First-principles data

r²SCAN+rVV10//rev-vdW-DF2 gives the reaction CH3CHCH2* → CH2CHCH2* + H* on Si-terminated IrSi(011) (axes b < a < c) precovered with 15.3 Si per nm² (1.57 nm² cell) (remark: the same calculation in rev-vdW-DF2 missed its lab check on clean surfaces' barriers; the surface itself rearranges; the barrier may be too high, as the path starts above the reactants' lowest state; the layer is metastable) a barrier height from the adsorbed reactant to the transition state of 1.74 eV. rev-vdW-DF2 gives the surface reaction Al(N(CH₃)₂)Cl₂(ads) → AlCl₂(ads) + N(CH₃)₂(ads) on RuAl(110), Al/Ru-terminated (remark: this method missed its lab check) a barrier height from the adsorbed reactant to the transition state of 0.58 eV and a TS energy vs. gas-phase reactant of -2.08 eV. r²SCAN+rVV10//rev-vdW-DF2 gives *MoBr₄ → *MoBr₃ + *Br on Mo(110) predosed with aluminum to 14.3 atoms nm⁻² (supercell area of 1.12 nm²) (remark: the same calculation in rev-vdW-DF2 missed its lab check on clean surfaces' barriers; it may split as it lands) a barrier height from the adsorbed reactant to the transition state of 0.27 eV. RPBE//rev-vdW-DF2 predicts that the reaction Ru(C6H6)(chd)* → Ru(chd)* + C6H6* on Ru(10-11) (chd: 1,3-cyclohexadiene) (remark: the path may rise further; only an estimate, as no saddle converged; further bonds break past the saddle) has a barrier height from the adsorbed reactant to the transition state of 1.07 eV and a TS energy vs. gas-phase reactant of 0.93 eV. RPBE//rev-vdW-DF2 predicts that the splitting of surface-bound NH into hydrogen and nitrogen adatoms on the (211) face of rhodium already carrying 9.4 NH per square nanometer (supercell area of 1.07 nm²) has a barrier height from the adsorbed reactant to the transition state of 1.03 eV and a ΔETS relative to the clean surface (gas-phase reference for both) of 1.33 eV. optB88-vdW//rev-vdW-DF2 predicts that the loss of one H atom from adsorbed CH₂CNCCH₂ to the Co/Si-terminated CoSi₂(110) surface, leaving CH₂CNCCH* and H* (remark: the same calculation in rev-vdW-DF2 missed its lab check) has a barrier height from the adsorbed reactant to the transition state of 0.98 eV. optB88-vdW//rev-vdW-DF2 predicts that the reaction Al(N(CH3)2)* → Al* + N(CH3)2* on Al/Rh-terminated RhAl(110) precovered with 5.9 P per nm² (1.01 nm² cell) (remark: the same calculation in rev-vdW-DF2 missed its lab check on clean surfaces' barriers; the surface itself rearranges; the barrier may be too high, as the path starts above the reactants' lowest state) has a barrier height from the adsorbed reactant to the transition state of 1.48 eV and an Ea,rev (from separately adsorbed products) of 0.44 eV. r²SCAN+rVV10//rev-vdW-DF2 predicts that the reaction [CH3][N]1[Si]2[N]([CH3])[C]12[CH3]* → cyclo[C(CH3)N(CH3)SiN(CH3)]* on Ni(111) (remark: the same calculation in rev-vdW-DF2 missed its lab check; an earlier saddle may be higher; further bonds break past the saddle) has a barrier height from the adsorbed reactant to the transition state of 0.75 eV. optB88-vdW//rev-vdW-DF2 predicts that the loss of one H atom from adsorbed HfHF to the Hf/N-terminated HfN(100) surface, leaving HfF* and H* (remark: the same calculation in rev-vdW-DF2 missed its lab check) has a barrier height from the adsorbed reactant to the transition state of 1.34 eV. r²SCAN+rVV10//rev-vdW-DF2 predicts that Ni(CH₂CHCH₂)₂* → Ni(CH₂CHCH₂)* + CH₂CHCH₂* on H-precovered (2.6 nm⁻²) Ni/Si-terminated NiSi(111) (supercell area of 1.16 nm²) (remark: the same calculation in rev-vdW-DF2 missed its lab check on clean surfaces' barriers; the layer rearranges into a higher form than its reference, and a lower one may exist) has a barrier height from the adsorbed reactant to the transition state of 0.45 eV, a TS energy vs. gas-phase reactant of -2.13 eV and a ΔETS relative to the clean surface (gas-phase reference for both) of 0.80 eV. rev-vdW-DF2 predicts that splitting of CHCC* into CH* + C2* on the mixed silicon/titanium-terminated Ti₅Si₃(0001) surface (remark: this method missed its lab check; the program warned about an electronic state) has a barrier height from the adsorbed reactant to the transition state of 1.44 eV. r²SCAN+rVV10//rev-vdW-DF2 gives *CHCCHCC → *CHCC + *CHC on the Al-terminated (100) facet of NiAl (remark: the same calculation in rev-vdW-DF2 missed its lab check; the barrier may be too low, as DFT didn't follow the whole path) a barrier height from the adsorbed reactant to the transition state of 1.39 eV. optB88-vdW//rev-vdW-DF2 gives the reaction CHCCHCHCHO* → CHCCHCHCO* + H* on Pt(111) (remark: the same calculation in rev-vdW-DF2 missed its lab check) a barrier height from the adsorbed reactant to the transition state of 0.50 eV and a TS energy vs. gas-phase reactant of -2.54 eV. r²SCAN+rVV10//rev-vdW-DF2 gives the reaction Zr(CH3)CpCl2* → ZrCpCl2* + CH3* on Al-terminated D023-ZrAl3(110) (remark: the same calculation in rev-vdW-DF2 missed its lab check) a barrier height from the adsorbed reactant to the transition state of 0.07 eV. RPBE//rev-vdW-DF2 predicts that the reaction Ir(C2H4)2(acac)* → Ir(C2H4)2* + acac* on Ir(211) precovered with 7.7 O per nm² (1.82 nm² cell, acac: acetylacetonate) (remark: the barrier may be too high, as the path starts above the reactants' lowest state; only an estimate, as no saddle converged; the reactant is unbound in this method, so this means little) has a barrier height from the adsorbed reactant to the transition state of 2.80 eV. r²SCAN+rVV10//rev-vdW-DF2 gives the reaction AlH(CH3)2* → AlH(CH3)* + CH3* on Al-terminated θ-CuAl2(001) precovered with 3.8 (Cp) per nm² (supercell area of 1.83 nm²) (remark: the same calculation in rev-vdW-DF2 missed its lab check on clean surfaces' barriers; the surface itself rearranges; an adsorbed state may be short-lived; the barrier may be far too high, as the path may not begin at the reactant's lowest pose; the saddle has no imaginary mode on a rigid slab; the layer rearranges into a higher form than its reference, and a lower one may exist; the search may have missed a lower arrangement of the layer) a barrier height from the adsorbed reactant to the transition state of 1.30 eV and an Ea,rev (from separately adsorbed products) of 0.62 eV. r²SCAN+rVV10//rev-vdW-DF2 predicts that the reaction SiH* → H* + Si* on Si-terminated Mo3Si(110) precovered with 8.9 C per nm² (supercell area of 1.35 nm²) (remark: the same calculation in rev-vdW-DF2 missed its lab check on clean surfaces' barriers; the surface itself rearranges; the layer rearranges into a higher form than its reference, and a lower one may exist; the barrier may be far too high, as the path may not begin at the reactant's lowest pose; may include a further rebuilding of the surface) has a barrier height from the adsorbed reactant to the transition state of 0.81 eV. optB88-vdW//rev-vdW-DF2 predicts that TiF₂* → TiF* + F* on C-precovered, Al-terminated Al₃Ti(110) (10.7 C/nm²) (supercell area of 1.4 nm²) (remark: the same calculation in rev-vdW-DF2 missed its lab check on clean surfaces' barriers; the surface itself rearranges; the layer rearranges into a lower form than its reference; an adsorbed state may be short-lived; the layer has a lower arrangement that the search missed; the saddle has no imaginary mode on a rigid slab; counts from the reactant's rearranged layer; the top may be too high, as its layer is in a higher form than the reactant's; may include a further rebuilding of the surface; the saddle is mainly another motion than the bond's breaking) has a barrier height from the adsorbed reactant to the transition state of 0.69 eV. optB88-vdW//rev-vdW-DF2 predicts that Si₃H₈* → SiH₃SiH₂SiH₂* + H* on Si-terminated C54-TiSi₂(111) with preadsorbed CH₃ at 10.3 nm⁻² (supercell area of 1.36 nm²) (remark: the same calculation in rev-vdW-DF2 missed its lab check on clean surfaces' barriers; the surface itself rearranges; it may split as it lands; the layer has a lower arrangement that the search missed; the layer rearranges into a lower form than its reference; may include a further rebuilding of the surface; the barrier may be too low, as DFT didn't follow the whole path) has a barrier height from the adsorbed reactant to the transition state of 1.88 eV. RPBE//rev-vdW-DF2 gives the reaction Ta((CH3)3CN)(HN(CH3)2)(N(CH3)2)2(NH2)* → Ta((CH3)3CN)(N(CH3)2)2(NH2)* + HN(CH3)2* on N-terminated ε-TaN(10-11) (remark: the barrier may be too low, as DFT didn't follow the whole path; the top lies below the separated reactants or products) a barrier height from the adsorbed reactant to the transition state of -0.10 eV. RPBE//rev-vdW-DF2 gives *COOH → *CO + *OH on the Al-terminated (10-11) facet of Ni₂Al₃ a barrier height from the adsorbed reactant to the transition state of 0.67 eV.